Calculated properties

| Compound | Symmetry | Functional | Result |
|---|---|---|---|
| rhombohedral ErNi3Al9 | R32 | DFT (r2SCAN) | resistivity–mean free path product along the worst axis 34.3 ×10⁻¹⁶ Ω m² |
| tetragonal Zr4Ag5 | I4/mmm | DFT (r2SCAN) | imaginary dielectric function ε2 (interband only) at 0.5 eV 60; imaginary dielectric function ε2 (interband only) at 0.75 eV 51; imaginary dielectric function ε2 (interband only) at 1 eV 38; imaginary dielectric function ε2 (interband only) at 1.25 eV 33; imaginary dielectric function ε2 (interband only) at 1.5 eV 26; imaginary dielectric function ε2 (interband only) at 2 eV 24 |
| HfNi9Sn2 | P4/mmm | DFT (r2SCAN) | average atomic basin volume of hafnium from Bader analysis 11.9 Å³; average atomic basin volume of nickel from Bader analysis 12.1 Å³; average atomic basin volume of tin from Bader analysis 14.8 Å³ |
| NaTl2AsF6 | Fm-3m | DFT (r2SCAN) | Tl 6s orbital occupancy per atom 1.9; band center ε_6s − E_VBM of occupied Tl states -2.94 eV; Tl 6p orbital occupancy per atom 0.4; band center ε_6p − E_VBM of occupied Tl states -3.87 eV; As 4s orbital occupancy per atom 1.8; band center ε_4s − E_VBM of occupied As states -7.21 eV |